Calculations on substitutional Cr_Hf defect at the (010) 180° domain wall of Pca2_1 Hf₀.₅Zr₀.₅O₂ (with the tetragonal pattern reversed and the polar layers in register, which is locally Pbca, cations ordered in planes that alternate along c, charge -1, defect at (0, 0, 0) of the non-polar parent's cell, one defect per 53 Å² of wall, wall moving with oxygen crossing the cation plane) with r2SCAN on r2SCAN+rVV10 geometries (remark: not checked against measurements) yield a barrier for the same area of wall without the defect of 0.774 eV. Calculations on a proton bound to O at the head-to-tail 90° domain wall on (011) in polar orthorhombic (Pca21) Hf0.5Zr0.5O2 (a twin that exchanges b and c, by the operation (a,c,b), cations ordered in planes that alternate along a, charge +1, defect at (0.25, 0.75, 0.75) of the non-polar parent's cell, 3-fold O site, one defect per 75 Å² of wall, wall moving with oxygen staying in its cation tetrahedron) with r2SCAN on r2SCAN+rVV10 geometries (remark: not checked against measurements) yield a barrier for the same area of wall without the defect of 0.054 eV. Calculations on substitutional Mg_Hf defect at the (100) 180° domain wall of Pca2_1 HfO₂ (with the tetragonal pattern reversed and the polar layers in register, charge -2, defect at (0, 0, 0) of the non-polar parent's cell, one defect per 51 Å² of wall, wall moving with oxygen crossing the cation plane) with r2SCAN on r2SCAN+rVV10 geometries (remark: not checked against measurements) yield a barrier for the same area of wall without the defect of 0.090 eV. With LDA on r2SCAN+rVV10 geometries, we obtain for V_O point defect at the 180° DW on (010) in o-HfO₂ (Pca2_1) (with the tetragonal pattern reversed and the polar layers in register, which is locally Pbca, at +1% biaxial strain across the polar axis, charge +2, defect at (0.25, 0.75, 0.25) of the non-polar parent's cell, 3-fold O site, one defect per 53 Å² of wall, wall moving with oxygen crossing the cation plane) (remark: not checked against measurements) a barrier for the same area of wall without the defect of 0.855 eV. Calculations on F-for-O substitution at the (213̄0) 180° domain wall of wurtzite-structure ZnO (an IDB* with a kink every 2½ cells, whose step moves those kinks, charge +1, one defect per 89 Å² of wall) with PBEsol on r2SCAN+rVV10 geometries (remark: not checked against measurements) yield a barrier for the same area of wall without the defect of 0.482 eV. Calculations on the Fe_Ti–V_O defect complex at the 180° (100) domain wall in tetragonal BaTiO₃ (with a and b clamped to SrTiO3, charge +1, defect at (0.5, 0.5, 0.5) and (0, 0.5, 0.5) of the non-polar parent's cell, one defect per 65 Å² of wall, wall moving held flat) with LDA on r2SCAN+rVV10 geometries (remark: not checked against measurements; may not be converged with the cell's length) yield a barrier for the same area of wall without the defect of 0.378 eV. Calculations on Gd in place of Hf at the 180° domain wall on (110) in polar orthorhombic (Pca21) Hf0.5Zr0.5O2 (with the tetragonal pattern reversed and the polar layers in register, cations ordered in planes that alternate along c, charge -1, defect at (0, 0, 0) of the non-polar parent's cell, one defect per 74 Å² of wall, wall moving with oxygen crossing the cation plane) with HSE06 on r2SCAN+rVV10 geometries (remark: not checked against measurements; depends on the cell's width) yield a barrier for the same area of wall without the defect of 0.283 eV.